DFT results

Crystal & Symmetry & Case & Theory & Remark & Result \\
\hline
KLi$_{2}$SbS$_{4}$ & I$\bar{4}$2m & - & DD-RSH-CAM & - & theoretical band gap energy E$_{g}$ from DD-RSH-CAM 4.31 eV \\
Rh2TbSi2(0 0 1) & I4/mmm, no. 139 & - & RPA, on RPBE's structures & - & CO adsorption energy (RPA) -1.37 eV \\
Nb$_{3}$Al$_{2}$C & P4$_{1}$32 & sulfur in an interstitial position (S$_\text{i}$) & DFT-r2SCAN & - & difference in total cell magnetic moment (with minus without one interstitial S atom) 0.00 Bohr magnetons \\
ZnBeSi2N4 & I-4 & - & HSE06+D3 & - & atomic volume 9.0 Å³/atom \\
ordered GeSe$_{0.5}$S$_{0.5}$ & P2$_{1}$/m & - & r2SCAN+rVV10 & - & bulk modulus B 30 GPa \\
K$_{2}$InBi(021) surface & Pbcm & - & r2SCAN+rVV10 & - & surface energy per unit area 0.36 J/m² \\
ScPd$_{5}$(11$\bar{2}$1) surface & P6/mmm & - & DFT-r2SCAN & perhaps lowered by a distortion & surface energy per unit area 0.90 J/m² \\
Y$_{2}$Zr$_{2}$O$_{7}$ & Fd$\bar{3}$m & - & DFT-r2SCAN & - & shear modulus G 96 GPa; tensile modulus 245 GPa \\
Ca7Zn24PdO32 & P1 & - & B3LYP & - & atomic volume 13.4 Å³/atom \\
CaFeSi$_{2}$O$_{6}$ hedenbergite & - & - & DFT-HSE06 & - & theoretical band-gap energy 3.62 eV \\
PtSeS & P3m1 & - & r2SCAN+D4 & - & vacuum-level shift from one side of a freestanding layer to the other 0.75 eV \\
Mg2Sn3O8 & P63mc & - & r2SCAN+rVV10 & - & net magnetic moment μ 0.00 Bohr magnetons per atom \\
NbRu$_{6}$Al$_{5}$ & Immm & - & DFT-r2SCAN & - & ΔE$_{f}$ -0.73 eV per atom \\
Hf$_{3}$MnRu$_{4}$ & P4/mmm & - & DFT-r2SCAN & - & bulk modulus B 201 GPa \\
SrSiF6 & R-3 & - & HSEsol & - & theoretical band-gap energy 9.63 eV \\
Mn2Sn & C2/m & - & DFT-r2SCAN & - & shear modulus G 36 GPa; tensile modulus 92 GPa \\
MgSc$_{2}$Si$_{2}$O$_{8}$ & P2$_{1}$/c & - & DFT-r2SCAN & - & shear modulus G 65 GPa; tensile modulus 165 GPa \\
ordered Mg$_{0.8}$Zn$_{0.2}$Se & P3m1 & - & r2SCAN+rVV10 & - & atomic volume 25.3 Å³/atom \\
3R-AgInO$_{2}$ & - & - & r2SCAN+rVV10 & - & shear modulus G 30 GPa; tensile modulus 84 GPa \\
Al$_{2}$Hf$_{5}$N$_{3}$ & R$\bar{3}$m & - & r2SCAN+rVV10 & - & bulk modulus B 184 GPa \\
Zr$_{7}$ReO$_{16}$ & P1 & - & DFT-r2SCAN & - & shear modulus G 87 GPa; tensile modulus 219 GPa \\
ordered Ag$_{2}$Te$_{0.5}$Se$_{2.5}$ & I4/m & - & r2SCAN+rVV10 & - & atomic volume 21.5 Å³/atom \\
Mg$_{6}$TiO$_{8}$ & Fm$\bar{3}$m & face: (1 0 0), atoms: as cut & a search for surface states (r2SCAN) & - & theoretical total extent of surface states into the band gap 0.75 eV; theoretical extent of occupied surface states into the band gap 0.69 eV; theoretical in-gap extent of unoccupied surface states below the bulk CBM 0.06 eV \\
Li$_{6}$Si$_{2}$O$_{7}$ & P$\bar{4}$2$_{1}$m & - & DFT-HSE06 & - & theoretical band-gap energy 6.70 eV \\